Computed values

[rev-vdW-DF2] Mo((CH3)3CN)2(CH3NCH2)(N(CH3)2) adsorbed on Mo(110) precovered with 24.0 B per nm², 1.75 nm² cell (remark: the search may have missed a lower arrangement of the layer): shortest adsorbate-to-substrate Mo–B bond distance = 2.19 angstrom, minimum Mo-Mo bond length between adsorbate and surface = 3.38 angstrom, shortest adsorbate-to-substrate N–B bond distance = 1.46 angstrom, maximum Mo-N bond length within the adsorbate = 2.41 angstrom, maximum C-N bond length within the adsorbate = 1.53 angstrom, longest C-C bond length in the adsorbate = 1.55 angstrom
[r2SCAN+rVV10] 180° polarization domain wall on (11-20) in wurtzite-structure AlN, the armchair inversion boundary, at +2% biaxial strain across the polar axis (remark: not checked against measurements): domain wall energy per unit area = 268.8 mJ/m², Peierls barrier of the domain wall per unit area = 247.6 mJ/m², field for barrierless sideways motion of the domain wall as a whole at T = 0 K = 23 MV/cm, difference in polarization between the domains on either side of the wall = 251.0 μC/cm²
[transition-state theory on optB88-vdW//r2SCAN+rVV10] Cu2O(100) with 5.6 bridging OH/nm² (model of native copper oxide), (ethylcyclopentadienyl)(pyrrolyl)ruthenium adsorbed, 1.43 nm² cell, gas at 10 Pa (remark: not checked against measurements): log₁₀ of the equilibrium fractional surface coverage of the undissociated molecule at 250 °C, reactions excluded = -3.1
[r2SCAN+rVV10] rhodium cluster containing 6 atoms, supported on tungsten(110), lowest form found, unreacted with the surface (remark: this method missed its lab check): binding energy per atom relative to isolated adatoms (positive = bound) = 0.18 eV, E_detach (one atom to an isolated adatom) = 0.18 eV, formation energy per atom with respect to bulk metal = -0.71 eV, E_bind per atom, free-atom reference (positive = stable) = 6.50 eV, E_4 + E_2 − EN (adsorbed clusters, N the total number of atoms) = 0.41 eV, E_3 + E_3 − EN (adsorbed clusters, N the total number of atoms) = 0.47 eV
[one-shot HSE06 on r2SCAN+rVV10 orbitals and geometries] a free-standing (001) film of 6 cation layers cut from polar orthorhombic (Pca21) Hf0.5Zr0.5O2, polar axis c, Hf and Zr in alternate planes, with 1 × (O replaced by 2 F) on each face per 26 Å² cell, faces named by its polarization as cut (remark: not checked against measurements; the film left that phase as it relaxed, and what it became depends on the search; the k-mesh can miss a band edge): ionization energy (IE) of the surface toward which the polarization points = 8.51 eV, IP on the negative side of the polarization = 8.67 eV, Eea (positively polarised face) = 3.11 eV, electron affinity (negative polarization face) = 3.27 eV, theoretical band-gap energy (counting any surface states) = 5.41 eV
[r²SCAN] amorphous oxide with a metal composition of In:Ga:Zn = 1:2:1, O atom (bonded to 1 In, 1 Ga and 1 Zn; 3.89 Å from the defect) at an O vacancy holding one H (charge +1; as H on metal; the missing O was bonded to 1 In and 2 Ga; nearest metals Ga at 1.8 Å, In at 1.9 Å, Ga at 2.2 Å, Ga at 3.6 Å and Ga at 3.7 Å) (remark: such values missed their lab check; a learned potential made the glass; includes a lasting rearrangement of the glass): ¹⁷O quadrupole coupling C_Q (eQV_zz/h) = 4.28 MHz, quadrupole asymmetry parameter η = 0.55
[PBEsol ΔSCF on r2SCAN+rVV10 geometries] OH-terminated amorphous Al2O3 (7.2 OH nm⁻²), C atom (in CHO2; bonded to H and 2 O) of reacted HCOOH (split into CHO2 (on Al) and H (on O)), coverage 0.90 per nm² (remark: not checked against measurements; one small patch, and a learned potential made the glass; the surface is metastable, as it has a lower form; other products may be lower; less sure, as electrons probably drifted into a level that the hole pulls down): C 1s core-level shift relative to C bonded to H and 2 O in gas-phase HCOOH = -1.61 eV
[r2SCAN ΔSCF on r2SCAN+rVV10 geometries] pristine RuAl (110) facet, surface Ru atom (bonded to 6 Al and 4 Ru, and to Al of the adsorbate; level with the adsorbate-free surface's top heavy atom) beside intact adsorbed AlHMe2, coverage 1.00 per nm² (remark: its lab check passed, but had no case like this; partly dissociated, with a bond stretched by over 18%; at best metastable, as a reacted form is lower): Ru 3d5/2 binding energy shift relative to the substrate peak = -0.12 eV, initial-state term of ΔEB(Ru 3d5/2) relative to the substrate line = -0.07 eV, final-state contribution to the Ru 3d5/2 core-level shift relative to the substrate peak = -0.05 eV